Simulation summary

Formula & Symmetry & Case & Method & Remark & Ionization potential [eV] \\
\hline
Mo2S2SeTe & Pm & sheet, 3 layers & TASK & doubtful & 3.61 \\